- Mg2CdO3 (Cmc21): HSE06 HSE06 Fermi surface complexity factor for electrons 1, m$_{e}$* (HSE06, lightest direction) 0.35 m₀, largest principal electron effective mass (HSE06) 0.35 m₀, assured electron Fermi-surface complexity factor N$_{v}$*K* at the HSE06 level 1, assured HSE06 electron DOS effective mass 0.34 m₀, minimum vertical separation between the two lowest conduction bands near the CBM (HSE06, up to 5 eV) 4.06 eV
- Ba$_{4}$Pt$_{3}$O$_{9}$ (P1, #1): HSE06 HSE06 Fermi surface complexity factor for electrons 1, m$_{e}$* (HSE06, lightest direction) 2.61 m₀, largest principal electron effective mass (HSE06) 10.34 m₀, minimum vertical separation between the two lowest conduction bands near the CBM (HSE06) 0.02 eV, assured electron Fermi-surface complexity factor N$_{v}$*K* at the HSE06 level 1, assured HSE06 electron DOS effective mass 3.70 m₀
- Ca$_{2}$In$_{2}$O$_{5}$ (Ima2, #46): HSE06 HSE06 Fermi surface complexity factor for electrons 1, m$_{e}$* (HSE06, lightest direction) 0.35 m₀, largest principal electron effective mass (HSE06) 0.39 m₀, assured electron Fermi-surface complexity factor N$_{v}$*K* at the HSE06 level 1, assured HSE06 electron DOS effective mass 0.36 m₀, minimum vertical separation between the two lowest conduction bands near the CBM (HSE06, up to 5 eV) 3.12 eV
- InAlO$_{3}$ (P6$_{3}$/mmc, #194): HSE06 HSE06 Fermi surface complexity factor for electrons 1, m$_{e}$* (HSE06, lightest direction) 0.30 m₀, largest principal electron effective mass (HSE06) 0.32 m₀, minimum vertical separation between the two lowest conduction bands near the CBM (HSE06) 1.47 eV, assured electron Fermi-surface complexity factor N$_{v}$*K* at the HSE06 level 1, assured HSE06 electron DOS effective mass 0.30 m₀
- BaSrTi$_{2}$O$_{6}$ (P4/mmm, #123): HSE06 HSE06 Fermi surface complexity factor for electrons 3.9, m$_{e}$* (HSE06, lightest direction) 0.68 m₀, largest principal electron effective mass (HSE06) 0.71 m₀, minimum vertical separation between the two lowest conduction bands near the CBM (HSE06) 0.00 eV, assured electron Fermi-surface complexity factor N$_{v}$*K* at the HSE06 level 3.9, assured HSE06 electron DOS effective mass 1.73 m₀
- Ba$_{3}$Lu$_{2}$O$_{6}$ (I4/mmm, #139): HSE06 HSE06 Fermi surface complexity factor for electrons 2.5, m$_{e}$* (HSE06, lightest direction) 0.75 m₀, minimum vertical separation between the two lowest conduction bands near the CBM (HSE06) 2.11 eV, assured electron Fermi-surface complexity factor N$_{v}$*K* at the HSE06 level 2.5, assured HSE06 electron DOS effective mass 2.08 m₀, minimum vertical separation between the two lowest conduction bands near the CBM (HSE06, up to 5 eV) 2.11 eV
- Pr$_{2}$Zr$_{2}$O$_{7}$ pyrochlore: HSE06 (remark: without spin-orbit coupling) HSE06 Fermi surface complexity factor for electrons 0.9, m$_{e}$* (HSE06, lightest direction) 0.78 m₀, largest principal electron effective mass (HSE06) 0.78 m₀, minimum vertical separation between the two lowest conduction bands near the CBM (HSE06) 0.87 eV, assured electron Fermi-surface complexity factor N$_{v}$*K* at the HSE06 level 0.9, assured HSE06 electron DOS effective mass 0.74 m₀
- Cd2ZnO3 (Imm2): HSE06 HSE06 Fermi surface complexity factor for electrons 0.9, m$_{e}$* (HSE06, lightest direction) 0.18 m₀, largest principal electron effective mass (HSE06) 0.19 m₀, assured electron Fermi-surface complexity factor N$_{v}$*K* at the HSE06 level 0.9, assured HSE06 electron DOS effective mass 0.18 m₀
- Mg$_{2}$ZnO$_{3}$ (P$\bar{3}$m1, #164): HSE06 HSE06 Fermi surface complexity factor for electrons 1, m$_{e}$* (HSE06, lightest direction) 0.34 m₀, largest principal electron effective mass (HSE06) 0.34 m₀, assured electron Fermi-surface complexity factor N$_{v}$*K* at the HSE06 level 1, assured HSE06 electron DOS effective mass 0.33 m₀, minimum vertical separation between the two lowest conduction bands near the CBM (HSE06, up to 5 eV) 3.22 eV
- InP$_{3}$O$_{9}$ (Cc, #9): HSE06 HSE06 Fermi surface complexity factor for electrons 1, m$_{e}$* (HSE06, lightest direction) 0.57 m₀, largest principal electron effective mass (HSE06) 0.63 m₀, minimum vertical separation between the two lowest conduction bands near the CBM (HSE06) 1.36 eV, assured electron Fermi-surface complexity factor N$_{v}$*K* at the HSE06 level 1, assured HSE06 electron DOS effective mass 0.59 m₀
- Y2Ga3Al3(BO3)8 (P1): HSE06 HSE06 Fermi surface complexity factor for electrons 1.9, m$_{e}$* (HSE06, lightest direction) 1.07 m₀, largest principal electron effective mass (HSE06) 3.42 m₀, minimum vertical separation between the two lowest conduction bands near the CBM (HSE06) 0.19 eV, assured electron Fermi-surface complexity factor N$_{v}$*K* at the HSE06 level 1.9, assured HSE06 electron DOS effective mass 2.68 m₀
- Lu3SbO7 (Cmcm): HSE06 HSE06 Fermi surface complexity factor for electrons 1, m$_{e}$* (HSE06, lightest direction) 0.43 m₀, largest principal electron effective mass (HSE06) 0.45 m₀, minimum vertical separation between the two lowest conduction bands near the CBM (HSE06) 1.83 eV, assured electron Fermi-surface complexity factor N$_{v}$*K* at the HSE06 level 1, assured HSE06 electron DOS effective mass 0.43 m₀